First-principles data

DFT-r2SCAN gives Tm<sub>2</sub>Ge<sub>2</sub>O<sub>7</sub>(110) in Fd-3m a surface energy γ of 2.46 J/m2.